Computed values

At the r²SCAN level, a sheet of zirconium sulfide (ZrS2) shows an EA of 5.23 eV.
At the LDA level, a sheet of CrCoS2Br2 (-2% uniaxial strain along the shortest lattice vector) shows an EA of 5.70 eV.
According to r²SCAN, a sheet of GeBiSbTe4 (remark: doubtful) has an EA of 4.78 eV.
According to r²SCAN, a sheet of Ge2Bi2Se5 (biaxial in-plane strain ε = +0.5%) has an EA of 4.83 eV.
According to PBEsol, a sheet of CdPb5O6 (remark: doubtful) has an EA of 2.25 eV.
According to vdW-DF-cx, a sheet of SnGeS4 has an EA of 5.64 eV.
According to vdW-DF2, a sheet of ScGeBiTe4 (biaxial in-plane strain ε = +3%) (remark: doubtful) has an EA of 5.50 eV.
According to HSE06@PBE, a sheet of SnGeS3 (biaxial in-plane strain ε = +1%) has an EA of 3.41 eV.
According to r²SCAN-L, a sheet of PbFI has an EA of 4.09 eV.
At the PBEsol level, a sheet of SnInBiTe4 (+2% uniaxial strain along a shortest lattice vector) (remark: doubtful) shows an EA of 4.87 eV.
At the MS2 level, a sheet of In2BrI (remark: doubtful) shows an EA of 4.95 eV.
At the PBEsol level, a sheet of Cd2SSe (remark: doubtful) shows an EA of 4.58 eV.
According to PBE0@PBE, a sheet of Sn2SSe (biaxial in-plane strain ε = +2.25%) has an EA of 2.96 eV.
At the PBEsol level, a sheet of Hf3TiS8 (-1.5% biaxial strain in its plane) shows an EA of 5.59 eV.
At the r²SCAN level, a sheet of magnesium iodide (MgI2) shows an EA of 2.50 eV.
According to HSEsol, a sheet of GaB3N2P2 (+2% in-plane uniaxial strain perpendicular to the shortest lattice vector) (remark: doubtful) has an EA of 3.27 eV.